## U-Pb compound UPb [I41/amd, no. 141]
DFT-r2SCAN results
colour CIELAB (L*): 79
colour CIELAB (a*): -1
colour CIELAB (b*): 1
colour CIELAB (C*): 1